When TiMnGeO5 in P-1, no. 2 is calculated with derived from displacements and Berry phases for the dielectric response (r²SCAN+U), the lowest polar phonon frequency is 94 cm^-1.